With LDA, we obtain for Bi3SbS6 (R3m) (remark: without LO-TO splitting) a highest phonon wavenumber at q = 0 (without LO–TO splitting) of 272 cm⁻¹.